First-principles data

ZrSnS₂Se₂ (No. 156), Sb_Sn, 1 in 4
functional: r2SCAN+D3(BJ)
theoretical HOMO-LUMO gap: 0.000 eV

Sn₂PtSSe₅ (No. 156), I_S, 1 in 4
functional: optB88-vdW
theoretical HOMO-LUMO gap: 0.000 eV

CuBiSCl₂ (No. 63), Sn_Bi, 16.7% Sn
functional: rSCAN
theoretical HOMO-LUMO gap: 0.000 eV

SnGeSi₁₄ (No. 8)
functional: GGA-PBEsol
theoretical HOMO-LUMO gap: 0.026 eV

CuGaI4 (I-4), Ni substituting for Cu, 1 in 5
functional: HSEsol
theoretical HOMO-LUMO gap: 2.407 eV
cell spin magnetic moment: 1 μB
maximum atom-resolved spin moment: 0.904 μB

GaAlNP (No. 156)
functional: LDA
theoretical HOMO-LUMO gap: 0.000 eV

hafnium(IV) selenide (No. 164), Br_Se, under -0.75% of biaxial strain in the (0001) plane, 25% Br
functional: LDA
theoretical HOMO-LUMO gap: 0.000 eV

BiSb3SeTe5 (R3m), Br substituting for Se, 1 in 4
functional: PBE+D3(BJ)
theoretical HOMO-LUMO gap: 0.000 eV

WMoS₄ (No. 187), V_Mo (q = 0), under +3% of biaxial strain in the (0001) plane, 24-atom cell
functional: HSE03
remark: doubtful: the moment doesn't fit the electron count, so bands are partly filled on this k-mesh
theoretical HOMO-LUMO gap: 0.000 eV
cell spin magnetic moment: 1.5 μB
maximum atom-resolved spin moment: 0.189 μB

MgMnS3 (R-3), V substituting for Mn, 1 in 6
functional: LDA
theoretical HOMO-LUMO gap: 0.022 eV

Sc₇InN₈ (No. 10), Zr_Sc (site 3 of 5), 14.3% Zr
functional: LDA (VWN)
theoretical HOMO-LUMO gap: 0.000 eV

Ga₃AlP₂As₂ (No. 160), P_Ga (q = 0) (next to 3 As and 1 P), 32-atom cell
functional: revPBE
theoretical HOMO-LUMO gap: 0.000 eV

GeSnSSe (No. 160), V_Ge (q = 0), 28-atom cell
functional: GGA-PBEsol
theoretical HOMO-LUMO gap: 0.000 eV

In₃GaAl₂N₆ (No. 1), P_N (site 2 of 6), 1 in 12
functional: AM05
theoretical HOMO-LUMO gap: 0.122 eV

Ti2N2ClBr (R3m), Te substituting for Cl, 1 in 4
functional: LDA
remark: doubtful: the moment doesn't fit the electron count, so bands are partly filled on this k-mesh
theoretical HOMO-LUMO gap: 0.000 eV

Hf₃TiSe₈ (No. 10), As_Se (site 3 of 4), 1 in 16
functional: r2SCAN+rVV10
theoretical HOMO-LUMO gap: 0.000 eV

Ga₃AlAs₄ (No. 23), Al_As (q = 0), under +0.5% of biaxial strain in the (100) plane, 32-atom cell
functional: GGA-PBEsol
theoretical HOMO-LUMO gap: 0.000 eV

GeSi₉ (No. 44), Geᵢ (q = 0), 30-atom cell
functional: AM05
theoretical HOMO-LUMO gap: 0.000 eV

ZrSn3S8 (R-3m), Sb substituting for S (next to 2 Sn and 1 Zr), 3.12% Sb
functional: GGA-PBEsol
theoretical HOMO-LUMO gap: 0.000 eV

Ge7Si (R3m), neutral Ge-on-Si antisite, 32-atom cell
functional: LDA
theoretical HOMO-LUMO gap: 0.000 eV

Ga2TeSe (R3m), P substituting for Se, under -0.5% of biaxial strain in the (0001) plane (on the ordered crystal's own axes), 1 in 7
functional: PBE+D3(BJ)
theoretical HOMO-LUMO gap: 0.000 eV

InGa₅P₂As₄ (No. 156)
functional: GGA-PBE
theoretical HOMO-LUMO gap: 0.166 eV

Sc₂InAlN₄ (No. 10), Mn_Sc (site 1 of 2), under -0.5% of biaxial strain in the (001) plane (on the ordered crystal's own axes), 1 in 8
functional: HSE06
theoretical HOMO-LUMO gap: 1.481 eV
cell spin magnetic moment: 2 μB
maximum atom-resolved spin moment: 2.038 μB

PbSnSe₂ (No. 1), Bi_Pb (site 1 of 3), 1 in 6
functional: GGA-PBEsol
theoretical HOMO-LUMO gap: 0.000 eV